- tetragonal Ti2Rh4Ni2B [I4/mmm], vanadium incorporated on the titanium sublattice, 1 out of 8: r2SCAN+rVV10+SOC substitution energy 1.6 eV
- hexagonal Ti4ZnInN2 [P-6m2], boron incorporated on the nitrogen sublattice, 1 out of 8: r2SCAN+D3(BJ)-ATM substitution energy 2.8 eV
- monoclinic Cs2CaCd2O4 [C2/m], nitrogen incorporated on the oxygen sublattice (6-fold site), 1 out of 12: r2SCAN substitution energy 4.8 eV
- triclinic ordered CuIn0.5Al0.5SSe [P1], lead incorporated on the indium sublattice, 1 out of 4: PET-OMat-S+D3(BJ) (machine-learned potential) substitution energy 1.0 eV
- Ga2Al4AsSb5 [P3m1], Mg substituting for Al (site 2 of 4), 1 in 16: r2SCAN substitution energy 0.4 eV
- delta-AuSn, vanadium incorporated on the gold sublattice, 1 out of 16: optB88-vdW (remark: doubtful: it includes the strain energy of another functional's geometry) substitution energy 1.1 eV
- wurtsalt ZnZrN2 [P3m1], Ge substituting for N (6-fold site), 1 in 18: PET-OMat-S+D3(BJ) (machine-learned potential) substitution energy 4.0 eV
- monoclinic WAl4 [Cm], sodium incorporated on the tungsten sublattice (11-fold site), 1 out of 6: PBEsol substitution energy 2.5 eV
- SrY2O4 [Fd-3m], Lu substituting for Y, 1 in 8: r2SCAN+D3(BJ) substitution energy 0.0 eV
- trigonal Pd6SiSb2 [P31m], bismuth incorporated on the antimony sublattice, 1 out of 12: HSE06 substitution energy 0.5 eV
- Nb2Tl5S4Br9 [C2/m], In substituting for Tl (6-fold site), 1 in 10: PBEsol substitution energy 0.4 eV
- hexagonal Hf4ZnN2S [P-6m2], oxygen incorporated on the nitrogen sublattice, 1 out of 8: HSE06 (remark: doubtful: it includes the strain energy of another functional's geometry) substitution energy -0.4 eV
- monoclinic Ba5Sb4 [P21/c], radium incorporated on the barium sublattice (site 1 of 3), 1 out of 20: SCAN+rVV10 (remark: doubtful: it includes the strain energy of another functional's geometry) substitution energy 0.3 eV
- rhombohedral Hf2NbTi2C5 [R-3m], silver incorporated on the titanium sublattice, 1 out of 8: HSE06 (remark: doubtful: it includes the strain energy of another functional's geometry) substitution energy 8.4 eV
- monoclinic lutetium orthotantalate [C2/m], nitrogen incorporated on the oxygen sublattice (next to 1 Lu and 2 Ta), 1 out of 24: HSE06 substitution energy 5.6 eV
- ZrTa2 [P63/mmc], Ti substituting for Ta (6-fold site), 1 in 24: r2SCAN substitution energy 0.3 eV
- triclinic Hf2VTe6 [P-1], iron incorporated on the vanadium sublattice, 1 out of 4: HSE06 (remark: doubtful: it includes the strain energy of another functional's geometry) substitution energy 1.9 eV
- hexagonal Nb3Te4 [P63/m], selenium incorporated on the tellurium sublattice (6-fold site), 1 out of 16: PET-OMat-S (machine-learned potential) substitution energy -0.5 eV
- rhombohedral ordered Mg0.5Zn0.5Sc2O4 [R3m], lithium incorporated on the zinc sublattice, 1 out of 4: PET-OMat-S (machine-learned potential) substitution energy 0.1 eV
- chalcopyrite AgInS2 [I-42d], Au substituting for In, 1 in 8: SG4 substitution energy 2.6 eV
- monoclinic Cs2PtP2 [C2/c], selenium incorporated on the phosphorus sublattice, 1 out of 12: r2SCAN (remark: doubtful: it includes the strain energy of another functional's geometry) substitution energy -0.3 eV
- L12 NbRu3, lead incorporated on the niobium sublattice, 1 out of 8: rev-vdW-DF2 (remark: doubtful: it includes the strain energy of another functional's geometry) substitution energy 2.8 eV
- B2 VRu [Pm-3m], Y substituting for V, 1 in 16: MS-B86bl substitution energy 1.0 eV
- monoclinic trilithium tantalate [P2/c], nitrogen incorporated on the oxygen sublattice (5-fold site), 1 out of 16: r2SCAN (remark: doubtful: it includes the strain energy of another functional's geometry) substitution energy 5.5 eV
- rhombohedral Ba8Pd3Cu [R-3m], nickel incorporated on the palladium sublattice, 1 out of 6: PBEsol substitution energy 1.4 eV
- Ca4Al6O13 [I-43m], Ni substituting for Al, 1 in 12: r2SCAN substitution energy 6.7 eV
- tetragonal PtRh2S4 [I41/amd], bismuth incorporated on the sulfur sublattice, 1 out of 16: PBEsol substitution energy 1.2 eV
- thortveitite (Sc2Si2O7) [C2/m], H substituting for O (site 3 of 3), 1 in 21: HSE06 substitution energy 6.9 eV
- monoclinic CaPdAu [C2/m], copper incorporated on the gold sublattice, 1 out of 12: optB88-vdW (remark: doubtful: it includes the strain energy of another functional's geometry) substitution energy 0.5 eV
- monoclinic ordered In0.75Ga0.25Sb [Cm], sulfur incorporated on the antimony sublattice (site 6 of 8), 1 out of 24: vdW-DF2 (remark: doubtful: it includes the strain energy of another functional's geometry) substitution energy -0.8 eV
- ScInAl2N4 [Pmm2], Pb substituting for Al (site 1 of 2), 1 in 8: PBEsol substitution energy 6.6 eV
- cubic CrCu7 [Fm-3m], vanadium incorporated on the chromium sublattice, 1 out of 4: r2SCAN substitution energy 0.1 eV